First-principles data

rhombohedral Zr$_2$TiN$_4$ in R-3m
functional: r²SCAN+rVV10
atomic volume: 11.6 Å³ per atom

orthorhombic CsAgP$_2$ in Pcca
functional: r²SCAN+rVV10
atomic volume: 28.2 Å³ per atom

orthorhombic Zn$_2$SbN$_3$ in Imm2
functional: r2SCAN
atomic volume: 12.9 Å³ per atom

rhombohedral Ti$_3$Ni$_{16}$Ru$_4$P$_6$ in R3m
functional: r2SCAN
atomic volume: 11.8 Å³ per atom